Simulation summary

When Cd4OS3 (space group Pmn21) is calculated with r²SCAN, the smallest cell that fits GaN(0001) within 2% is 184 Å² and the strain at the best simple match to GaN(0001) is 15.3 %. When Im-3m Ta(110) on I4/mmm Tb2O2Te(102), fit 2 is calculated with r2SCAN+rVV10, the shortest distance across is 2.06 Å and the interface dipole is 2.28 eV. When a SiO₂(001) [I4̄2d]/TmN(100) junction is calculated with r2SCAN+rVV10, the work of separation is 3.05 J/m², the shortest distance across is 1.77 Å and the interface dipole is 4.17 eV. When amorphous ZrO₂ with a HfNb overlayer is calculated with r²SCAN (remark: a learned potential made the glass), the work function of the parted electrode is 3.70 eV and the unrelaxed work of separation is 3.93 J/m². We ran r2SCAN+rVV10 with HSE06 band edges on Pnma BaCl2(001) on F-43m GaAs(111)A, fit 2 and found that its valence offset (film less substrate) is -3.40 eV and its conduction offset (film less substrate) is 1.54 eV. When a Cu₂ZnSiTe₄(001)/Bi₂OS₂(001) junction is calculated with r2SCAN+rVV10, the work of separation is 0.455 J/m², the shortest distance across is 2.29 Å and the interface dipole is 0.499 eV. When Pnnm Bi2O2S(011) on P4mm BaTiO3(100) is calculated with r2SCAN+rVV10 with HSE06 band edges, the valence offset (film less substrate) is 1.05 eV and the conduction offset (film less substrate) is -0.896 eV. We ran r²SCAN on orthorhombic perovskite strontium zirconate (space group Pnma, #62) and found that its computed band gap is 4.29 eV. When a NbSe₂(0001)/BaHCl(001) Schottky contact is calculated with r2SCAN+rVV10 with HSE06 band edges (remark: this method failed a lab check: a barrier's change between two metals on one substrate), the electron barrier is 3.77 eV and the hole barrier is 0.661 eV. When InOBr on GeS is calculated with HSE06 with r2SCAN's spin-orbit shift, the computed lower sheet's gap is 2.38 eV and the computed upper sheet's gap is 3.65 eV. When a XeF₄(102̄)/cubic GaN(110) junction is calculated with r2SCAN+rVV10, the work of separation is 2.31 J/m², the shortest distance across is 1.47 Å and the interface dipole is 2.12 eV. When Fm-3m Mg2Si(111) on I4/mmm BaO2(001) is calculated with r2SCAN+rVV10, the work of separation is 1.33 J/m², the shortest distance across is 1.76 Å and the interface dipole is 1.04 eV. We ran r2SCAN+rVV10 with HSE06 band edges on the Ag(001)/Sc₂O₃(110) interface and found that its electron barrier is 2.39 eV. When the Pt(001)/CdF₂(110) interface is calculated with r2SCAN+rVV10 with HSE06 band edges, the electron barrier is 1.65 eV. When TiO₂(100) [P4₂/mnm] on a BaAgP(101̄0) substrate is calculated with r2SCAN+rVV10 with HSE06 band edges, the valence offset (film less substrate) is -3.14 eV and the conduction offset (film less substrate) is -0.495 eV. We ran r²SCAN on Zn3TeSe2 (space group Cc) and found that its shear modulus is 28 GPa and its Young's modulus is 73 GPa. When a Sm(0001)/TaSb₂(101̄) junction is calculated with r2SCAN+rVV10, the work of separation is 2.34 J/m², the shortest distance across is 3.05 Å and the contact potential is -1.54 eV. We ran a dielectric-dependent hybrid + spin-orbit coupling on the β-Al₀.₂₅In₀.₂₅Ga₁.₅O₃/β-Ga₁.₇₅Al₀.₂₅O₃ heterojunction grown on β-Al₀.₂₅In₀.₂₅Ga₁.₅O₃(010) (remark: this method failed a lab check: barrier for holes) and found that its hole barrier from the first layer into the second is -0.0342 eV. We ran r2SCAN+rVV10 on a MnPt(110)/GaAs(110) junction, fit 2 (remark: this method failed a lab check: work of separation) and found that its work of separation is 1.90 J/m². We ran r2SCAN with HSE06 band edges on the AlP(110)/LaSi₂ interface (remark: this method failed a lab check: a barrier's change between two contacts on one III–V crystal; this method failed a lab check: a barrier's change between two nitrides or other such compounds on Si or Ge) and found that its electron barrier is 0.921 eV and its hole barrier is 1.34 eV. We ran r2SCAN+rVV10 on a LaRh₂(111)/InSe(0001) [P6̄m2] junction and found that its shortest distance across is 2.39 Å and its interface dipole is -1.52 eV. When a Bi₂S₃(100)/CuInSe₂(110) junction is calculated with r2SCAN+rVV10, the work of separation is 0.371 J/m², the shortest distance across is 2.29 Å and the interface dipole is -0.677 eV. We ran r2SCAN+rVV10 with HSE06 band edges on Nb(100)/single-layer PtTe₂ (remark: the sheet didn't stay whole; this method failed a lab check: a barrier's change between two contacts, against spectra) and found that its electron barrier is 1.45 eV and its hole barrier is -0.797 eV. When a Cr(100)/PbClF(001) junction is calculated with r2SCAN+rVV10, the shortest distance across is 2.53 Å and the interface dipole is 0.100 eV.